Z phase (NbCrN) ((001)-plane biaxial strain: -0.5%) was studied in PET-MAD-S 1.6 (machine-learned potential), where its strain-induced change in total energy equals 1.261 meV atom⁻¹ and its average in-plane stress (tensile positive) equals -3.648 GPa.
ordered Cd₀.₅Zn₀.₅Ga₂O₄ [F-43m] was studied in MACE-MPA-0+D3(BJ) (machine-learned potential), where its formation energy per atom equals -1.92 eV per atom.
Within GW (G0W0 from PBE), GaAl₂As₃ [P3m1] is found to have a theoretical minimum direct band gap of 1.721 eV.
ordered Ge₂.₅Si₀.₅N₄ [I-4] was studied in r²SCAN, where its theoretical bandgap equals 2.81 eV.
Within MACE-MPA-0 (machine-learned potential), RuCoNiGe₆ [P3m1] is found to have a mean atomic volume of 16.1 Å3/atom.
Within PBE, SnCSi₆ [R3m] is found to have an elastic stiffness coefficient c44 of 53.11 GPa, a Poisson's ratio (Voigt–Reuss–Hill average) of 0.243, an empirical-model Hv of 8.615 GPa, an aggregate compressional wave velocity VP of 7.181 km/s, a polycrystalline shear wave velocity of 4.185 km/s and a Debye temperature ΘD from the average sound velocity of 517.3 K.
ScAl₃O₆ [R3] ((0001)-plane biaxial strain: -1%) was studied in MACE-MPA-0 (machine-learned potential), where its mean atomic volume equals 9.3 Å3/atom.
LiAuO₂ [C2/c] was studied in PBE, where its mean atomic volume equals 13.6 Å3/atom.
Ge₂Bi₂SeSTe₃ [Cm] (pressure: 2 GPa) was studied in PBEsol, where its longest center-to-vertex distance in the Ge coordination polyhedron equals 3.081 Å and its dilatation ΔV/V equals -4.898 %.
ScInSi₂O₇ [C2] was studied in GW (G0W0 from PBE), where its theoretical bandgap equals 5.54 eV.
An isolated sheet of ordered WSe₁.₅Te₀.₅ was studied in r²SCAN (remark: doubtful), where its EA equals 3.86 eV.
Within PBEsol, an isolated sheet of ZrSnS₄ (-0.5% in-plane biaxial strain) is found to have a VBM depth below vacuum of 6.48 eV.
ordered Sn₀.₇₅Ge₀.₂₅O₂ [Cmmm] (uniaxial [001] strain of -3%) was studied in revPBE, where its theoretical minimum direct band gap equals 0.856 eV.
LiGaS₂ [P2₁] was studied in PBEsol, where its energy relative to the ordered Pna21 structure equals 46.93 meV atom⁻¹.
ordered SnS₀.₅Se₀.₂₅Te₀.₂₅ [Pm] ((100)-plane biaxial strain: -1%) was studied in rev-vdW-DF2, where its mean atomic volume equals 27.5 Å3/atom.
Co₄NiSi₁₀ [Immm] was studied in GFN1-xTB (tight binding), where its Voigt–Reuss–Hill shear modulus equals 41.51 GPa and its VRH-averaged elastic modulus E equals 114.1 GPa.
HfWO5 [Pmn21] was studied in LDA, where its cell length a equals 3.812 Å, its unit-cell parameter b equals 3.871 Å, its c-axis length equals 13.13 Å, its density ρ equals 7.585 g/cm3, its mean nearest-neighbour (NN) spacing equals 1.885 Å and its shortest bond length from W to its first coordination sphere equals 1.779 Å.
InGaP2 [R-3m] was studied in r²SCAN, where its electronic DOS in a window of about ±0.2 eV centered on the Fermi energy equals 0.502 states/eV per atom and its average Fermi velocity equals 6.941 10⁵ m/s.
ordered In₀.₂₅Ga₀.₇₅Se₀.₇₅S₀.₂₅ [P3m1] (uniaxial [1-100] strain of +4.5%) was studied in vdW-DF2, where its strain-induced change in total energy equals 9.611 meV atom⁻¹ and its uniaxial stress σ (positive in tension) equals 2.292 GPa.
Within optB88-vdW, ordered In₀.₃₇₅Al₀.₆₂₅Sb [Cm] is found to have a theoretical bandgap of 0.66 eV.
Within PBEsol, Na₃BaLuSe₄ [P-43m] (uniaxial [001] strain of +1%) is found to have a directionally averaged hole effective mass (harmonic mean) of 1.179 m_e, a strain-induced change in total energy of 0.229 meV atom⁻¹ and a uniaxial stress σ (positive in tension) of 0.265 GPa.
HfGeSi₂O₈ [I-4m2] (-3% biaxial strain in (001), no Poisson relaxation) was studied in PBE0, where its theoretical minimum direct band gap equals 4.790 eV.
SiC₃ [Imm2] (+3% uniaxial deformation along [100], cell otherwise fixed) was studied in PBE+D3(BJ), where its theoretical minimum direct band gap equals 1.444 eV.
Within SevenNet-0 (machine-learned potential), ordered SnCd₀.₅Zn₀.₅O₂ [P4/mmm] is found to have a Voigt–Reuss–Hill shear modulus of 24.48 GPa, a VRH-averaged elastic modulus E of 68.71 GPa, an elastic stiffness coefficient c11 of 173.5 GPa, an elastic stiffness coefficient c12 of 103.7 GPa, an elastic stiffness coefficient c13 of 95.53 GPa and an elastic stiffness coefficient c33 of 140.7 GPa.